Simulation summary

When an O vacancy near the interface of amorphous La2O3 on amorphous SiO2 (4.1 Å into the amorphous La2O3 from interface 1, at a site bonded to 4 La) is calculated with HISS (remark: one site in one model; a nearby site is lower; a lower state of another sort isn't counted; a lower structure may be missing; the same calculation in HSE06 missed its lab check), the (+2/+1) charge transition level above the VBM of amorphous La₂O₃ is 3.69 eV. When the elementary step SiCl₃N(C(CH₃)(NCH(CH₃)₂))(CH(CH₃)₂)(ads) → iPr-amd(ads) + SiCl₃(ads) on NiSi(010) with Ni/Si termination, indexed with axes b < a < c (iPr-amd: N,N'-diisopropylacetamidinate) is calculated with optB88-vdW//rev-vdW-DF2 (remark: not checked against measurements; a lower, chelated state may have been missed), the reaction energy for separately adsorbed reactants and products is -1.42 eV. We ran HSE06 hybrid DFT on a pair made of an O monovacancy and a B-for-Si substitution (VO–BSi) in hafnon (hafnium orthosilicate) (charge 0, spin 1/2, about Cs symmetry, nucleus: Hf with 7 O at 2.10 to 2.29 Å, 3.61 Å from the atom with the most spin) and found that its ∫(ρ↑ − ρ↓) dV over the atom's Voronoi cell is 0.263 electrons, its spin-up minus spin-down s occupation in the atom's PAW sphere is 0.003 electrons, its p-projected spin magnetization within the atom's PAW sphere is 0.006 electrons and its d-orbital spin population in the atom's PAW sphere is 0.162 electrons. When intact adsorbed TaCl5 on amorphous HfO₂ with a surface fluorine density of 6.7 nm⁻² (areal coverage of 0.84 per square nanometer) is calculated with r²SCAN on r²SCAN+rVV10 geometries (remark: one small patch, and a learned potential made the glass; the surface is metastable, as it has a lower form), the change in vacuum level on adsorption (after minus before) is -0.29 eV.